Q: What does ωB97M-V//ωB97X-D3(BJ) give for gaseous Mo(CO)4(SMe2) (name: tetracarbonyl(dimethyl sulfide)molybdenum) (remark: not checked against measurements; far from the other functionals)?
A: The adiabatic ionization energy (AIE) is 7.00 eV.

Task: estimate the LAK on r2SCAN geometries result for an O atom (bonded to 3 In at 2.06 to 2.18 Å) in amorphous InGaZnO4 of low density (4.75 g/cm³) (defect-free, quenched sample 6) (remark: such values missed their lab check; a learned potential made the glass).
Answer: ¹⁷O NMR quadrupolar coupling parameter C_Q 2.64 MHz

Task: estimate the LDA + Kubo-Greenwood on PBEsol geometries result for disorder due to antisite defects in tetragonal Al$_4$Ca (space group I4/mmm) (LRO parameter 0.75, ordered = 1, random = 0, no phonons, orientation-averaged) (remark: not checked against measurements; the lattice partly rebuilt itself on relaxing; a cell changed shape, which a film might not allow).
Answer: electrical resistivity in the T → 0 limit 101 uOhm cm

Task: estimate the PBEsol result for interstitial O at the WSi$_2$(110)/TaN(0001) coincidence interface (tetragonal WSi$_2$, Ta-terminated WC-type TaN) (1 solute per 0.71 nm², 4:9 surface unit cell match, twist angle 0.2°, TaN strain 3.1% and 2.3%) (remark: the same calculation in r2SCAN missed its lab check; an idealized interface, with no sites tried inside the TaN; the conductor would break within itself first).
Answer: Rice-Wang change in work of separation per solute atom, solute on the TaN fracture surface (negative if embrittling) -2.69 eV

Q: What does r2SCAN on r2SCAN+rVV10 geometries give for a surface O atom (bonded to 3 Ti, and to Mo of the adsorbate; 0.1 Å above the adsorbate-free surface's top heavy atom) beside reacted Mo(NMe2)4 (turned into C8H27MoN4 (with H3 from the slab, on O)) on TiN(111) slab capped by a complete O plane in place of the next N plane, with one O–H bond per three capping O atoms (surface concentration Γ = 1.08 nm⁻²) (remark: an idealized termination; other products may be lower)?
A: The ground-state Bader charge of O is -1.32 e and the QTAIM charge of O in the presence of the core hole, including the hole's charge is -0.86 e.

Task: estimate the r2SCAN-D4//ωB97X-D3(BJ) result for the gas-phase dissociative electron attachment e⁻ + Ir(acac)(C2H4) → Ir(C2H4)⁻ + acac (acac: acetylacetonato) (remark: not checked against measurements; a ground state's spin is unsure).
Answer: 0 K thermochemical threshold energy 3.06 eV

Task: estimate the B3LYP-D4/C-PCM result for the first intermediate in the aqueous cleavage of the Si-N bond of Si(OH)3-NH2 (a cluster model of silicon nitride) by acid hydrolysis with H3O⁺ (4 further explicit waters, etchant at 1 mol/L, associative path; at this point: adduct).
Answer: interatomic distance r(Si-N) for the bond to the departing group 1.930 Å

Q: What does transition-state theory on rev-vdW-DF2//r2SCAN+rVV10 give for tetrakis(dimethylamido)hafnium adsorbed on a full inhibitor layer of bis(dimethylamino)dimethylsilane (bound by SiMe2(NMe2)2 + H* → SiC4H12N* + C2H7N; 1.4 per nm²) on Cu$_2$O(100) with a bridging OH density of 5.6 nm⁻², as a model of the native oxide on Cu (A = 1.43 nm², P = 10 Pa) (remark: not checked against measurements; with estimated vibrations)?
A: The log10 of the equilibrium fractional coverage by the intact molecule at 250 °C, ignoring reactions is -8.9.

Task: estimate the RPBE//rev-vdW-DF2 result for the reaction Si2H6* → 2 SiH3* on Si-terminated tetragonal MoSi2(112) precovered with 16.9 Si per nm² (A = 1.24 nm²) (remark: the surface itself rearranges; the layer rearranges into a lower form than its reference; the layer has a lower arrangement that the search missed; counts from the reactant's rearranged layer; the reactant is unbound in this method, so this means little).
Answer: E$_a$ from the adsorbed reactant 0.93 eV

Task: estimate the PBEsol result for an individual Ag atom on the (111) surface of Pt (remark: the same calculation in r2SCAN+rVV10 missed its lab check on metal adatoms).
Answer: atomic adsorption energy with respect to the isolated atom (negative means binding) -2.894 eV

Q: What does ωB97M-V/C-PCM//B3LYP-D4 give for the GeH$_2$F-GeH$_3$ + HO$_2$⁻ reaction (aqueous Ge-Ge oxidation, cluster model of Ge) (microsolvated by 3 additional H2O, c(etchant) = 1 mol/L, oxidation in multiple steps) (remark: this method missed its lab check; the change with temperature is unreliable; probably too high, as this functional overestimates saddles with a long O-O bond; ωB97M-V's barriers for Ge and SiGe are far above those from measured etch rates)?
A: The log10 of the per-bond transition state theory rate in s⁻¹ at 80 °C in 1 M etchant is -0.1.

Q: What does rev-vdW-DF2//r2SCAN+rVV10 give for the reaction O-H* + RuCpEt(CO)2 → O-RuEt(CO)2* + CpH (RuCpEt(CO)2 = dicarbonyl(cyclopentadienyl)(ethyl)ruthenium) at a full inhibitor layer of acetic acid (bound by AcOH + OH* → C2H3O2* + H2O; 0.7 per nm²) on methylated amorphous SiO2 (a model of SiOCH), with 2.8 Si-CH3 and 1.4 OH per nm² (1.45 nm² cell) (remark: not checked against measurements; one patch of a glass that a learned potential made; the slab may have a lower form)?
A: The E$_{TS}$ relative to the separated reactants is 1.23 eV, the activation energy from the adsorbed state is 1.76 eV, the change in transition-state energy on inhibition, inhibited minus uninhibited, most favourable site on each surface is 0.63 eV, the final-state energy with products adsorbed, relative to reactants at infinite separation is 0.98 eV and the ΔE$_{rxn}$ (separated reactants → separated products) is 1.90 eV.

Q: What does ωB97M-V//ωB97X-D3(BJ) give for the gas-phase dissociative electron attachment e⁻ + MoF2Cl → MoFCl + F⁻ (remark: not checked against measurements)?
A: The 0 K thermochemical threshold energy is 2.00 eV.

Q: What does r2SCAN-D4//ωB97X-D3(BJ) give for the dissociation of SnF$_3$ into SnF$_2$ and F in the gas phase (remark: not checked against measurements)?
A: The BDE at 0 K is 2.79 eV.

Task: estimate the harmonic transition-state theory on r2SCAN+rVV10//rev-vdW-DF2 result for the reaction Ti(cyclo[CCHCHCHCH])* → Ti* + cyclo[CCHCHCHCH]* on Si-terminated C54-TiSi2(111) (remark: the same calculation in rev-vdW-DF2 missed its lab check on barriers; the surface itself rearranges).
Answer: log₁₀(k_−1/s⁻¹), reverse step, per site with θ = 1 for each reacting adsorbate, T = 300 °C 6.1

Task: estimate the rev-vdW-DF2 result for Mo(OH)Cl$_4$ on Mo(111) (remark: some starts fell apart, so it may be short-lived).
Answer: nearest-neighbour distance from adsorbate Mo to surface Mo 2.86 Å, nearest-neighbour Cl_ads–Mo_surf distance 2.47 Å, nearest-neighbour O_ads–Mo_surf distance 1.99 Å, max. Mo-Cl bond length (adsorbate) 2.63 Å, Mo–O bond distance in the adsorbate 2.10 Å and O–H bond distance in the adsorbate 0.98 Å

Task: estimate the HSE06 on r2SCAN geometries result for an extra La atom in amorphous SiO2 (charge +1, Fermi level at mid-gap, mean over cells' lowest sites) (remark: not checked against measurements; a learned potential made the glass).
Answer: solution energy relative to a free La atom -5.50 eV

Q: What does PBEsol ΔSCF on r2SCAN+rVV10 geometries give for a surface Zr atom (bonded to 6 O, and to O of the adsorbate; 1.6 Å below the adsorbate-free surface's top heavy atom; one of 2 alike) beside intact adsorbed hexafluoroacetylacetone (enol) on hydroxylated m-ZrO$_2$($\bar{1}$11) slab with 4.5 bridge-bonded OH per nm² of surface (surface concentration Γ = 0.75 nm⁻²) (remark: its lab check passed, but had no case like this; at best metastable, as a reacted form is lower; a bond of the surface opens; less sure for a transition metal in a compound)?
A: The Zr 3d5/2 relative binding energy (substrate line set to zero) is -0.18 eV.

Q: What does r2SCAN+rVV10 give for the reaction PH3(g) → PH2* + H* (dissociative adsorption; PH2 goes to the Si atom and H to the Ge atom) at the two atoms of one dimer (bare Si and bare Ge) on clean Si(001)-2×1 (2.36 nm² cell)?
A: The formed P-Si bond length in the final state (FS) is 2.27 Å and the formed H-Ge bond length in the final state (FS) is 1.53 Å.

Q: What does PBE0-D3(BJ)/SMD//B3LYP-D4 with no outer waters give for the aqueous equilibrium [Fe(NO3)2(H2O)4]⁺ + NO3⁻ ⇌ [Fe(NO3)3(H2O)2] + 2 H2O (ligand, in any protonation state: nitrate) (remark: the same calculation in ωB97M-V/SMD missed its lab check; the method's mean absolute error on like measurements is 8.8 log units)?
A: The log₁₀ K$_{bind}$ (25 °C) is 5.0.

Task: estimate the HSE06 result for oxygen vacancy with incorporated sulfur near the interface of amorphous SiO$_2$ on amorphous InGaZnO$_4$, model 2 (a-InGaZnO$_4$ side of interface 2, d = 1.3 Å) (remark: one site in one model; not checked against measurements).
Answer: binding energy of S relative to a free S atom (positive if bound), charge state 0 before and after binding 4.17 eV

Task: estimate the r2SCAN+rVV10 result for the reaction SiHCl3(g) → SiHCl2* + Cl* (dissociative adsorption) at the two atoms of one dimer (bare Si and bare Si) on otherwise H-covered Si0.25Ge0.75(001)-2×1, strained to the lattice of Si (−3.0%) (2.36 nm² cell) (remark: one random arrangement of the alloy).
Answer: zero-point vibrational contribution to the activation energy out of the adsorbed precursor state -0.01 eV, ΔZPE of the transition state relative to the separated reactants 0.00 eV, zero-point vibrational contribution to ΔE$_{ads}$ in the pre-reaction state 0.01 eV and zero-point vibrational energy (ZPVE) correction to the reaction energy of the product relative to the separated reactants 0.03 eV

Q: What does B3LYP-D4/C-PCM give for the third transition state in the aqueous cleavage of the Si-N bond of Si(NH2)3-N(CH3)SiH3 (a cluster model of SiCN) by acid hydrolysis with H3O⁺ (3 further explicit waters, etchant at 1 mol/L, associative path; at this point: 2 H transfers)?
A: The interatomic distance r(Si-N) for the bond to the departing group is 1.757 Å and the abs(ν$_{imag}$) is 688 1/cm.

Task: estimate the HSE06 result for a pair made of a substitutional N impurity and a substitutional Si impurity in diamond-cubic Ge (space group Fd$\bar{3}$m) (M$_{tot}$ = 0 μ_B at q = +1, M$_{tot}$ = 1 μ_B at q = 0) (remark: such values missed their lab check).
Answer: lattice relaxation energy in charge state +1, starting from the relaxed structure of charge state 0 0.35 eV, Huang–Rhys S of the final charge state +1 after a vertical transition at the geometry of charge state 0 18, effective mode energy in charge state +1, one-dimensional +1/0 configuration coordinate 20 meV, lattice relaxation energy in charge state 0, starting from the relaxed structure of charge state +1 0.20 eV, Huang–Rhys S of the final charge state 0 after a vertical transition at the geometry of charge state +1 16 and effective mode energy in charge state 0, one-dimensional +1/0 configuration coordinate 12 meV